Computed values

hexagonal magnesium boron nitride, point defect Mn_{Mg} (3-fold site), site fraction 1/24; B1WC (remark: doubtful); computed maximum gap around the Fermi energy 1.071 eV
PtSn₂ZrSe₈ (C2), isolated sheet, 1L; HSE; computed direct band gap 1.449 eV; orientationally averaged effective hole mass (harmonic average) 0.343 mₑ
Co₃Rh₃Ir₃V₂Ta (P-1); r²SCAN; cell volume per atom 13.0 Å^3/atom
ScAl2Si (P4/mmm), Sn substituting for Al, 1 in 16; HISS; electronic density of states near the Fermi level (within about 0.4 eV) 0.312 states/eV per atom
Zn₂CdO₃ (010) surface (Cc), 5.0-Å-thick slab; HSE; computed direct band gap 2.389 eV
ordered In₀.₅Ga₀.₅Sb (Pm); r²SCAN; computed E_LUMO − E_HOMO 0.019 eV
Ru₂SrGeAs (I4mm), point defect Cu_{Ru}, site fraction 1/10; HSE; substitution energy E_sub 0.91 eV
beta-TaNO (100) surface (P2₁/c), 4.9-Å-thick slab; HSE; mean NN distance 1.948 angstrom; film thickness (nucleus to nucleus) 4.120 angstrom; shortest nearest-neighbor distance 1.886 angstrom
Sn₂AuSb (R-3m); GGA-PBEsol; cell volume per atom 25.1 Å^3/atom
TbNi4Au (F-43m), neutral Ni-on-Au antisite, 24-atom cell; GGA-PBEsol; electronic density of states near the Fermi level (within about 0.4 eV) 2.020 states/eV per atom; spin polarisation in the vicinity of the Fermi level -58.47 %; M_tot per cell 28.71 Bohr magnetons; largest single-site spin moment (m_max) 6.026 Bohr magnetons
AlCu₅Pt₄ (P-1), point defect Cd_{Cu} (next to 2 Al, 6 Cu and 4 Pt), site fraction 1/15; optPBE-vdW; electronic density of states near the Fermi level (within about 0.4 eV) 0.342 states/eV per atom
MnCo4 (I4/m); HSE; magnetic moment per atom 2.27 Bohr magnetons per atom
PdTe2 (P-3m1), B substituting for Te, 1 in 18; r²SCAN; substitution energy E_sub 2.85 eV
WVTi (100) surface (P4/nmm), 6.2-Å-thick slab; r²SCAN; surface energy per unit area 2.73 J/m²
Ta6PdRhPt4 (I4/mmm); HSE; electronic density of states near the Fermi level (within about 0.4 eV) 0.465 states/eV per atom
FeCdGe₂O₆ (C2/c); PBEsol+DMFT; largest paramagnetic-state d-shell local moment at long times 3.854 Bohr magnetons; highest instantaneous on-site magnetic moment of the d electrons 3.874 Bohr magnetons
CoHfGe₂ (P4/nmm), point defect W_{Hf}, site fraction 1/8; GGA-PBEsol; electronic density of states near the Fermi level (within about 0.4 eV) 0.555 states/eV per atom
Sn₂CdTe₃ (I4/mmm), point defect V_{Sn}×, 30-atom supercell, elemental reference states; rev-vdW-DF2 (remark: doubtful: it includes the strain energy of another functional's geometry); formation enthalpy 0.68 eV
PtLaI (P-3m1); rVV10; cell volume per atom 33.2 Å^3/atom
MoTaN (P4/nmm); HSE; electronic density of states near the Fermi level (within about 0.4 eV) 0.212 states/eV per atom
V₄N₃, slab model of the (100) surface, approx. thickness 8 Å, Cr instead of the outermost V; GGA-PBEsol (remark: doubtful); magnetic moment per atom 0.05 Bohr magnetons per atom
V₂Sc (I4/mmm); PET-MAD-S 1.6 (machine-learned potential); formation enthalpy 0.10 eV/atom
InRh₂Ba (10-10) surface (P6₃/mmc), 12.0-Å-thick slab; r²SCAN; electronic density of states near the Fermi level (within about 0.2 eV) 0.565 states/eV per atom
ordered Mg₂.₅Zn₀.₅N₂ (Pmmn), point defect Si_{N} (6-fold site), site fraction 1/16; r²SCAN (remark: doubtful); substitution energy E_sub 4.34 eV